Calculated properties

TiPdNiGa (F-43m), on the lattice of TiPdNiAl
functional: MACE-MPA-0 (machine-learned potential)
remark: without LO-TO splitting
highest optical phonon frequency at Γ: 189 cm^-1

CrB-type ZrAl
functional: PET-OMAD-S (machine-learned potential)
incompressibility: 103 GPa

YRu2GeSi (I4mm, #107), (001) in-plane biaxial strain of +3%, no out-of-plane cell relaxation
functional: WC
remark: doubtful: the average over energy may be far from the value at the Fermi level itself, and can even change the other way
density of states within about 0.2 eV of the Fermi energy: 0.473 states/eV per atom

ordered PdIn0.5Ga0.5 (P4/mmm, #123)
functional: r2SCAN-L
density of states within about 0.2 eV of the Fermi energy: 0.391 states/eV per atom
avg. Fermi velocity vF: 7.445 10⁵ m/s